First-principles data

HSE12 run on Al2ScN3 (space group P3m1), under 16 GPa finished: theoretical band gap = 4.56 eV
r2SCAN meta-GGA run on In6NP2As3 (space group P3m1) finished: lowest optical phonon at the zone centre (negative if imaginary) = 29.28 cm⁻¹
DFT (PBEsol) run on Li2ZnGeTe4 (space group I-4) finished: hole mass (harmonic mean over directions) = 0.306 m_e, shear modulus (Hill average) = 11.49 GPa, Young's modulus (Hill average) = 30.47 GPa, elastic constant C11 = 39.43 GPa, elastic constant C12 = 20.85 GPa
DFT (PBEsol) run on Mg2Ge2P3Sb (space group C2) finished: lowest optical phonon at the zone centre (negative if imaginary) = 72.50 cm⁻¹